RuRh2Pt (I-4m2), (100) slab, 3.8 Å film / r²SCAN / density of states within about 0.2 eV of the Fermi level 1.814 states/eV per atom
SrCuSn2 (Cmcm), (001) surface, 4.5 Å film / SOGGA / density of states within about 0.2 eV of the Fermi level 0.789 states/eV per atom